Calculated properties

We ran PBEsol on Sn2BO3Br (space group P321) and found that its static k value is 16.4.
We ran r2SCAN0 on alpha-carbon tetrafluoride (space group C2/c) and found that its computed minimum vertical band gap is 13.25 eV.
We ran optB86b-vdW+SOC on NiCo3 (space group P63/mmc) (at 8 GPa) and found that its net magnetic moment μ is 1.34 μ_B/atom.
We ran HSE06 on Al2CaAs2 (space group R-3m) and found that its computed band gap E_g is 0.77 eV.
When PtFeO3 (space group R-3) is calculated with PBEsol (remark: not the ground state), the volume is 10.7 Å^3/atom.
We ran rVV10 on Pt4ZrSe8Te2 (space group P3m1) and found that its N(E) within ~0.4 eV of E_F is 0.315 states/eV per atom, its isotropic shear modulus μ (Hill approximation) is 26.87 GPa, its isotropic Young's modulus in the Voigt–Reuss–Hill (VRH) scheme is 67.77 GPa, its C11 is 132.4 GPa, its C12 is 42.04 GPa and its C13 is 28.51 GPa.
We ran SevenNet-0 (machine-learned potential) on Mn6Te5S (space group R32) (remark: not the ground state) and found that its volume is 22.0 Å^3/atom.
When carbon dioxide phase III (at 4 GPa) is calculated with LDA, the average electron effective mass is 1.12 m_e.
When AgAuAl2S4 (space group P2221) is calculated with r2SCAN0, the computed band gap E_g is 3.30 eV.
When IrRhSi2 (space group P21/m) (-0.5% biaxial strain in the (010) plane) is calculated with SCAN (remark: doubtful: the average over energy may be far from the value at the Fermi level itself, and can even change the other way), the N(E) within ~0.2 eV of E_F is 0.335 states/eV per atom.
When GaIn5Co8Ru2 (space group I4/mmm) is calculated with PBEsol+SOC, the net magnetic moment μ is 0.60 μ_B/atom.
We ran r2SCAN+D3(BJ) on Ti3S4Te2 (space group P3m1) (on the lattice of Hf3S4Te2) and found that its average nearest-neighbor distance is 2.543 Å and its mean first-shell distance ⟨R⟩ for the Ti site is 2.467 Å.